{"compound": "BaCuGe3", "space_group": "I4mm", "system": "(100) surface plane, slab thickness = 4.5 Å", "method": "PET-OMat-S (machine-learned potential)", "surface formation energy [J/m²]": 0.53}
{"compound": "Ag4CuIn", "space_group": "P3m1", "system": "(11-20) surface plane, slab thickness = 7.3 Å", "method": "DFT-PBEsol", "surface formation energy [J/m²]": 0.85}
{"compound": "LaRhIn2", "space_group": "Cmcm", "system": "(001) surface, 11.9 Å film", "method": "MACE-MPA-0 (machine-learned potential)", "surface formation energy [J/m²]": 0.96}
{"compound": "CoRhF6", "space_group": "R-3", "system": "(11-20) surface plane, slab thickness = 9.9 Å", "method": "DFT-PBEsol", "surface formation energy [J/m²]": 0.82}